{"formula": "HfO2/SiO2 on Si(001)", "case": "Hf atom (bonded to 7 O at 2.01 to 2.39 Å; 2.3 Å from the defect's centre; 2.0 Å into the amorphous HfO2 from the SiO2/HfO2 interface nearest the channel's upper face) at an O vacancy (charge +2; 3.5 Å into the amorphous HfO2 from the SiO2/HfO2 interface nearest the channel's upper face) in a stack", "xc": "r²SCAN ΔSCF on HSE06 geometries", "remark": "atoms' shifts narrowly missed their lab check; one small model of the interface; atoms move off their sites; the defect has rebonded away from its first site; a final state kept from drawing electrons into an empty level; the frozen core made Hf's shifts 21% too large in test molecules", "Hf 4f core-level shift with respect to the mean binding energy in the interior of a-HfO2 without the defect [eV]": 0.56}
{"formula": "monoclinic HfO2(001) on amorphous SiO2", "case": "Hf atom (bonded to 6 O at 2.05 to 2.25 Å; 2.2 Å from the defect's centre; 4.1 Å into the monoclinic HfO2 from the interface) at an O vacancy (charge +1; spin moment 1 μB; 5.9 Å into the monoclinic HfO2 from the interface) in a stack", "xc": "HSE06 ΔSCF", "remark": "atoms' shifts narrowly missed their lab check; one small model of the interface; the mean of any spin-split line; includes a move of the unpaired electrons, which photoemission may not show; the frozen core made Hf's shifts 21% too large in test molecules", "ΔE_B(Hf 4f) relative to the same atom in the defect-free system [eV]": -0.22}